First-principles data

hawleyite (CdS), [001], [110] shear strain component = +4.5%
functional: PBEsol
remark: doubtful
average electronic part of the relative permittivity: 6.462
directionally averaged long-wavelength refractive index: 2.542
observed: unstrained CdS (hawleyite, F-43m): refractive index = 2.5 (at 589 nm); unstrained CdS (zincblende, F-43m): electronic permittivity = 5.27

SrCeHg₂ in P4/mmm
functional: r2SCAN
net spin moment: 0.30 μ_B/atom